DFT results

Cl as an interstitial at the interface of Mo(110) on 4H-SiC(0001), 1.22×10¹⁴ per cm² | HSE (remark: another sort of site lies lower; the cell has a built-in field; an idealized interface; the same calculation in r2SCAN failed its lab check on Si and Ge) | n-type Schottky barrier height 1.55 eV | Schottky barrier height for holes 1.59 eV